Within r2SCAN+U, Sr3FeTa2O9 (space group C2/m, monoclinic) is found to have an electron effective mass in a direction tilted 2 degrees from the c axis of 1.1 mₑ and an effective mass of electrons in the plane perpendicular to that direction of 0.75 mₑ.
SnN2S2 (space group C2/m, monoclinic) was studied in r2SCAN+rVV10, where its ΔE_hull equals 11 meV per atom, its cohesive energy equals 4.16 eV/atom, its mass per unit volume equals 3.18 g/cm3 and its formation energy E_f calculated with spin–orbit coupling (SOC) equals -0.317 eV/atom.
Within DFT (r2SCAN), Ba2Ir3PtSn4 (space group P-4m2, tetragonal) is found to have a reflectance at 450 nm of 43 %, a reflectance at 550 nm of 54 %, a reflectance at 633 nm of 55 % and a reflectance at 650 nm of 55 %.
Sc2MoGe2 (space group P4/mbm) was studied in DFT (r2SCAN), where its plasma frequency equals 1.57 eV, its rms electron group velocity at E_F equals 2.12 ×10⁵ m/s, its product of electrical resistivity ρ and carrier mean free path λ equals 46.9 ×10⁻¹⁶ Ω m², its minimum unscreened plasma frequency equals 1.47 eV, its largest principal value of ω_p equals 1.75 eV and its resistivity × MFP along the best axis equals 41.9 ×10⁻¹⁶ Ω m².